Calculated properties

Sc4Mo4B5C (P1) was studied in r²SCAN, where its mean distance from B to its 2 nearest neighbours equals 2.118 Å.
Mn3FeB3C (Pm) was studied in r²SCAN, where its mean distance from B to its 2 nearest neighbours equals 1.744 Å and its mean distance from C to its 2 nearest neighbours equals 1.673 Å.
V2W2BC3 (Cm) was studied in r²SCAN, where its mean distance from B to its 2 nearest neighbours equals 1.785 Å and its mean distance from C to its 2 nearest neighbours equals 2.020 Å.